Calculated properties

## V_O with added S near the a-Al₂O₃/a-InGa₃Zn₂O₈ interface, 0.7 Å from interface 1 on the amorphous Al₂O₃ side
r²SCAN results
remark: one site in one model; shallow levels aren't counted; includes a wider rearrangement of the stack; its depth differs with its charge
equilibrium charge state for E_F = E_VBM of a-InGa₃Zn₂O₈: 3 e
stable charge state with the Fermi level at the conduction band minimum of a-InGa₃Zn₂O₈: 2 e

## oxygen vacancy (V_O) close to the interface between amorphous HfO₂ and amorphous InGa₃Zn₂O₈, 1.4 Å from interface 1 on the amorphous InGa₃Zn₂O₈ side
HISS results
remark: one site in one model; shallow levels aren't counted; includes a wider rearrangement of the stack; a lower structure may be missing
equilibrium charge state for E_F = E_VBM of a-InGa₃Zn₂O₈: 2 e
stable charge state with the Fermi level at the conduction band minimum of a-InGa₃Zn₂O₈: 0.00 e